C14 HfOs2, structure optimized with r2SCAN by r2SCAN + Boltzmann transport with a constant mean free path (remark: not checked against measurements) -> transverse orbital magnetoresistance Δρ/ρ (averaged over three axes, with field times mean free path at 100 T nm) 2.6 %, transverse orbital magnetoresistance Δρ/ρ (averaged over three axes, with field times mean free path at 1000 T nm) 72 %, longitudinal orbital magnetoresistance Δρ/ρ (averaged over three axes, with field times mean free path at 100 T nm) 1.2 %, longitudinal orbital magnetoresistance Δρ/ρ (averaged over three axes, with field times mean free path at 1000 T nm) 25 %
amorphous 1:3:6 indium-gallium-zinc oxide, Zn atom (bonded to 4 O; to 5 O without the defect; 3.94 Å from the defect) at interstitial H (charge -1; as H on metal; nearest metals Zn at 1.7 Å, In at 1.8 Å, In at 2.7 Å, Zn at 3.3 Å and In at 3.4 Å) by r²SCAN (remark: not checked against measurements; a learned potential made the glass; usually not the lowest form at this charge; without the cell's charged background, about 0.2 eV higher per unit of positive charge; with the core hole its sign may differ) -> initial-state Zn 1s binding-energy shift (relative to its element's mean in the defect-free film) -0.54 eV, initial-state Zn 1s binding-energy shift (relative to the same atom without the defect) -0.14 eV
amorphous 10:1:1 indium-gallium-zinc oxide, O atom (bonded to 3 In; to 3 In and 1 Zn without the defect; 2.15 Å from the defect) at an O vacancy holding one H (charge -1; as H on metal; the missing O was bonded to 3 In and 1 Zn; nearest metals In at 1.7 Å, In at 2.0 Å, In at 2.3 Å, In at 3.5 Å and In at 3.9 Å) by LAK on r2SCAN geometries (remark: such values missed their lab check; a learned potential made the glass; it may ionize in a larger cell; metals trap two of the electrons, and in HSE06 such forms are almost never as stable as charge +1) -> quadrupole coupling C_Q of ¹⁷O 4.50 MHz
amorphous Ga-Zn-O with Ga:Zn = 1:1, Zn atom (neighbours O at 1.84, 1.89 and 2.13 Å; nearest metal Ga at 2.72 Å; 2.14 Å from the defect) at an O vacancy holding one H (charge 0; as H on metal; the missing O was bonded to 2 Ga and 2 Zn; nearest metals Ga at 1.6 Å, Ga at 1.7 Å, Zn at 2.1 Å, Zn at 2.4 Å and Zn at 2.9 Å) by r²SCAN (remark: not checked against measurements; a learned potential made the glass; the isotropic part lacks core polarization; this form is never the stable one in HSE06) -> isotropic ⁶⁷Zn hyperfine coupling 103 MHz, principal ⁶⁷Zn hyperfine value (smallest in size) 93.0 MHz, principal ⁶⁷Zn hyperfine value (middle in size) 96.0 MHz, principal ⁶⁷Zn hyperfine value (largest in size) 119 MHz
amorphous Ga-Zn-O with Ga:Zn = 2:1, O atom (neighbours Ga at 1.80 Å (which has 4 O), Ga at 1.89 Å (3 O), Zn at 1.95 Å (4 O); 2.62 Å from the defect) at an O vacancy (charge +1; the missing O was bonded to 3 Ga; nearest metals Ga at 1.7 Å, Ga at 2.4 Å, Zn at 3.3 Å, Zn at 3.4 Å and Ga at 3.5 Å) by r²SCAN (remark: not checked against measurements; a learned potential made the glass; this form is never the stable one in HSE06) -> isotropic ¹⁷O hyperfine coupling -62.6 MHz, principal ¹⁷O hyperfine value (smallest in size) -48.6 MHz, principal ¹⁷O hyperfine value (middle in size) -49.2 MHz, principal ¹⁷O hyperfine value (largest in size) -89.9 MHz
non-crystalline Si3N4 with 4.3 surface NH2 and 4.3 surface NH per square nanometer, reaction N-H* + HfCpCl3 → N-Hf(C5H5)Cl2* + HCl (HfCpCl3 = trichloro(cyclopentadienyl)hafnium), 10 Pa gas pressure, 1.16 nm² cell by transition-state theory on optB88-vdW//r2SCAN+rVV10 (remark: r2SCAN+rVV10 missed its lab check on sticking probabilities; its edge-sharing tetrahedra may be unusually reactive; one patch of a glass that a learned potential made; the slab has a lower form) -> Arrhenius activation energy of the reaction from the adsorbed state (250 °C) 0.72 eV, log10 of the rate constant of the reaction from the adsorbed state in s⁻¹ (250 °C) 5.2, log10 of the reaction probability per collision (250 °C) -1.5
a Si vacancy near the interface of SiO2 on Si0.75Ge0.25(001) strained to Si, 0.6 Å into the Si0.75Ge0.25 from interface 2, at a site bonded to 2 O + 2 Si by TASK (remark: one site in one model; one charge is only metastable; includes a wider rearrangement of the stack; not converged with the cell's size; the same calculation in HSE06 missed its lab check) -> transition level above valence band of Si0.75Ge0.25 (+1/0) -0.28 eV, transition level above valence band of Si0.75Ge0.25 (0/-1) 1.28 eV, transition level above valence band of Si0.75Ge0.25 (0/-2) 0.94 eV
solid Mo(C4H6)(C5H5)(allyl) (C4H6 has SMILES C=CC=C), molecular crystal, space group P21/c, 4 formula units per primitive cell by rev-vdW-DF2 -> density 1.715 g/cm³, lattice constant along the unique axis 7.377 Å
CH3C(O)CCHC(CCH)CH(C)CH2 adsorbed on Ru(10-15) by rev-vdW-DF2 -> net Bader charge on the adsorbate -1.95 e, work function change on adsorption (one adsorbate per 1.69 nm²) -0.41 eV, highest harmonic wavenumber of the adsorbate 3035 cm-1
dissociation of gaseous Ga(OH) into Ga and OH by PBE0-D3(BJ)//ωB97X-D3(BJ) (remark: not checked against measurements) -> bond dissociation energy at 0 K 4.54 eV
the gas-phase reaction MoCl5(OMe2) → MoCl5 + Me2O by PBE0-D3(BJ) -> Mo-O distance to the leaving ligand in the reactant 2.273 Å, total Wiberg-Mayer bond order to the leaving ligand 0.25, relaxed force constant of the bond that breaks 56 N/m, Bader charge on the leaving ligand in the reactant 0.08 e, electronic dissociation energy to unrelaxed fragments 115 kJ/mol
TeBr2 + Br channel of gas-phase TeBr3 dissociation by CCSD(T)//ωB97X-D3(BJ) (remark: not checked against measurements) -> bond dissociation energy at 0 K 0.98 eV
cubic CoAl in Pm-3m, suspended (100)-oriented film, 0.71 nm in thickness,, 5-atomic-layer slab, Al termination on both surfaces, 300 K, current ∥ [010] by r2SCAN on rescaled PBEsol geometries (remark: not checked against measurements) -> ballistic conductance per width 6.54 G₀/nm, ballistic conductance per cross-sectional area 0.718 ×10¹⁵ S/m², ratio to the bulk's ballistic conductance per area 1.73, ratio to the bulk's conductivity (at the same constant relaxation time) 2.35, share of the ballistic conductance in the majority spin channel 83 %
4H-SiC in P63mc, Ar at an interstitial site by HSE -> distance from the Ar atom to its nearest neighbour, C (charge +2) 1.73 Å, distance from the Ar atom to its nearest neighbour, C (charge +1) 2.01 Å, distance from the Ar atom to its nearest neighbour, Si (charge 0) 2.02 Å
hydroxylated bixbyite In2O3(111) substrate with 3.4 × 10¹⁴ bridging OH groups/cm², surface O atom (bonded to H and In, and to Hf of the adsorbate; 0.8 Å above the adsorbate-free surface's top heavy atom) beside the adsorbed product of the step O-H* + HfCl4 → O-HfCl3* + HCl, adsorbed at an areal density of 0.56/nm² by r2SCAN ΔSCF on r2SCAN+rVV10 geometries (remark: its lab check passed, but had no case like this; the product may have lower forms) -> core-level O 1s binding energy (from the vacuum level of the adsorbate-free surface, calibrated to one measured line) 536.04 eV, core-level O 1s binding-energy shift (relative to the substrate's own line) 2.17 eV, initial-state part of the O 1s shift (relative to the substrate's own line) 0.83 eV, final-state (screening) part of the O 1s shift (relative to the substrate's own line) 1.34 eV
otherwise H-covered Si(110), band of the Ge-Si stretch of SiH2 bonded to Cl and Ge (mixed with the motion of the slab's own bonds; one mode per cell) at the reacting site after the step SiH2Cl2(g) → SiH2Cl* + Cl* (at two bonded surface atoms (bare Ge and bare Ge)), 1.3 nm² cell by rev-vdW-DF2 (remark: the product may have lower forms; less sure, as it couples to atoms that were held) -> harmonic wavenumber 324 cm-1
pristine NiAl (110) facet, O atom (in CO; bonded to C) of reacted COS (split into CO (on Ni) and S (on Al and Ni)), adsorbed at an areal density of 1.08/nm² by RPBE ΔSCF on r2SCAN+rVV10 geometries (remark: not checked against measurements; other products may be lower) -> core-level O 1s binding-energy shift (relative to O bonded to C in gaseous COS, after adding the adsorbate-free surface's work function) -3.32 eV
orthorhombic RhSi in Pnma, off-center N on the Si site by RPBE + defect scattering theory (remark: not checked against measurements; only the initial slope, as a whole at.% may add far less) -> residual resistivity in the dilute limit (averaged over directions) 190 μΩ cm per at.%
a free-standing (11-20) film of 8 cation layers cut from wurtzite (P63mc) AlN, bare by PBEsol on r2SCAN+rVV10 geometries (remark: not checked against measurements) -> surface energy (mean of both faces) 2.4 J/m², energy relative to the bulk wurtzite (P63mc) phase 509.2 meV per cation, magnitude of the difference between its faces' vacuum levels 0.01 eV
cubic Al in Fm-3m, brittle cleavage along a (111) sheet of Se solutes occupying Al lattice sites, Se coverage 3.63 atoms nm⁻² or 1 per 4 primitive 1×1 cells, no net cell charge, cleavage through a 2.30 Å interlayer gap by r²SCAN -> traction (at a rigid opening of 0.25 Å) 6.60 GPa, traction (at a rigid opening of 0.45 Å) 8.13 GPa, traction (at a rigid opening of 0.5 Å) 8.19 GPa, traction (at a rigid opening of 0.65 Å) 7.88 GPa, traction (at a rigid opening of 0.9 Å) 6.74 GPa, traction (at a rigid opening of 1.4 Å) 4.22 GPa
hydrogenated amorphous silicon carbonitride (a-SiCN:H, 21 at.% H, Si46N32C26H28 cell), reaction Si-H + H2O → Si-OH + H2 of one molecule with one Si-H bond, for a representative 1.48 Å bond between the Si under attack (bound to 1 H, 1 N, 2 C) and the leaving-group H (bound to 1 Si) by r2SCAN on r2SCAN+rVV10 geometries (remark: not checked against measurements; the glass is a bond-switching model; this glass's gap and easiest reactions may be those of defects) -> energy of the molecule beside the bond before it reacts (relative to the free gas and the empty glass) -0.30 eV
a shorted capacitor of tetragonal (P4mm) BaTiO3 (001) between MoO2-ended SrMoO3(001) electrodes, 17 cation planes thick, ending in BaO, cubic perovskite SrMoO3 strained to fit the film, abrupt single-domain model by PBEsol on r2SCAN+rVV10 geometries (remark: the same calculation in HSE06 missed its lab check; carriers spilled into the film in r2SCAN+rVV10, so barriers and fields reflect a pinned band edge, not the interface) -> electron barrier (interface that the polarization points away from) 0.16 eV, electron barrier (interface that the polarization points toward) -0.34 eV, hole barrier (interface that the polarization points away from) 1.65 eV, hole barrier (interface that the polarization points toward) 2.15 eV
clean m-HfO2(-111), surface Hf atom (bonded to 6 O, and to N of the adsorbate; 1.4 Å below the adsorbate-free surface's top heavy atom; one of 2 alike) beside intact adsorbed N2H4, adsorbed at an areal density of 0.76/nm² by r2SCAN+rVV10 -> shortest bond length Hf-O 2.05 Å, longest bond length Hf-O 2.15 Å, bond length Hf-N (to the adsorbate) 2.48 Å
H ingress at the Si-terminated (111) face of TiSi2 (C54), axes a < b < c, the most weakly bound atom of an adsorbed layer of 10.3 H atoms/nm² (7 per cell), with the others left on the surface, from its most stable site on the surface to that up to 2.15 Å deep by rev-vdW-DF2 (remark: not checked against measurements; the clean surface is partly reconstructed; the shallow and deep sites lie at nearly one depth; the layer reconstructs the surface, and other reconstructions may be lower) -> overall barrier (without zero-point energy) 1.08 eV, zero-point correction to the barrier -0.01 eV, rate prefactor (300 °C) 9.1e+12 s⁻¹
alpha-quartz SiO2, defect pair of H at an interstitial site and substitutional Sn on the Si site, charge 0, spin 1/2, about C1 symmetry, nucleus: Si with 4 O at 1.59 to 1.62 Å, 3.3 Å from the atom with the most spin by DD-PBE0 on HSE06 geometries -> net spin on the atom (in its Voronoi cell) 0.004 electrons
asymmetric 73° grain boundary (1 0 -1)/(2 -1 -9) in D023 Al3Zr by r²SCAN -> excess volume per area 0.30 Å, shortest Al-Al distance 2.53 Å, shortest Al-Zr distance 2.69 Å, shortest Zr-Zr distance 3.28 Å
Ir(CH2CHCH2)* + O* -> Ir(CH2CCH2)* + OH* on Ir (211) by rev-vdW-DF2 -> C-H distance in the transition state (breaking bond) 1.34 Å, H-O distance in the transition state (forming bond) 1.26 Å, magnitude of the transition state's imaginary frequency (rigid slab) 1365 cm-1, net Bader charge on the adsorbate in the transition state -0.59 e, zero-point correction to the forward barrier -0.17 eV
monoclinic (P21/c) HfO2 with Y on 3.12% of the cation sites, Gd on 3.12% of the cation sites and compensating vacancies on 1.56% of the O sites, stress-free, one quasi-random Hf30YGdO63 cell by HSE (remark: not checked against measurements) -> shortest edge of the pseudocubic cell 5.148 Å, middle edge of the pseudocubic cell 5.196 Å, longest edge of the pseudocubic cell 5.317 Å
polar o-Hf0.5Zr0.5O2 with 6.25% of the cations replaced by Si, unstressed, one Hf15Zr15Si2O64 SQS, uniform polarization inversion, polar → tetragonal → reversed polar by r2SCAN+rVV10 (remark: the tetragonal structure is distorted) -> volume per cation site (at the transition state) 33.60 Å³, calculated band gap (at the transition state) 4.6 eV
two H at a single O vacancy site in amorphous In Ga oxide with In and Ga in the atomic ratio 1:5, site-averaged value by HSE06 + transition-state theory with r2SCAN prefactors (remark: a learned potential made the glass; not checked against measurements) -> log10 of the lowest-barrier hop's rate per second (charge 0, H moves among the metals, at 100 °C) -0.1, log10 of the lowest-barrier hop's rate per second (charge 0, H moves among the metals, at 250 °C) 3.6, log10 of the lowest-barrier hop's rate per second (charge 0, H moves among the metals, at 400 °C) 5.7
a (111) superlattice of perovskite SrTiO3 and CaHfO3, 1 and 1 cation planes in turn, stress-free, space group Pc, pseudocubic axes a ≤ b ≤ c, single domain at 0 K and fixed strain by GGA-PBEsol (remark: the same calculation in r2SCAN+rVV10 missed its lab check; the cell is polar, so this may be a frozen ferroelectric's response; omits the quantum motion that keeps real SrTiO3 non-polar) -> lowest principal static permittivity 48.0, middle principal static permittivity 53.1, highest principal static permittivity 57.1
the gas-phase reaction TaCl5(CO) → TaCl5 + CO by a collision-limit estimate on CCSD(T)//PBE0-D3(BJ) (remark: not checked against measurements; at the collision or kT/h limit) -> log10 of an upper bound on the high-pressure rate constant in s⁻¹ (200 °C) 13.0